{"compound": "Ce3SSe2Te3Tl3", "space_group": "Cm", "method": "DFT (r2SCAN)", "remark": "doubtful: the cell isn't fully relaxed", "me* [m0]": 6.03}
{"compound": "AlGaSeS", "space_group": "Pm", "method": "rVV10", "me* [m0]": 0.19}
{"compound": "YNbO4", "space_group": "F-43m", "method": "hybrid DFT (HSE06)", "me* [m0]": 0.74}
{"compound": "HfPtS3Se3Sn", "space_group": "P1", "method": "DFT (r2SCAN)", "remark": "doubtful", "me* [m0]": 0.68}
{"compound": "Hg4Mg3S5Se2", "space_group": "R3m", "method": "DFT (r2SCAN)", "me* [m0]": 0.10}
{"compound": "AsBrZn2", "space_group": "I-42d", "method": "r2SCAN+D3(BJ)", "me* [m0]": 0.14}
{"compound": "CaMnO8S2", "space_group": "C2/m", "method": "DFT (LDA)", "me* [m0]": 2.72}
{"compound": "Ag2CdS3SeSi", "space_group": "Cm", "method": "HLE16", "me* [m0]": 0.29}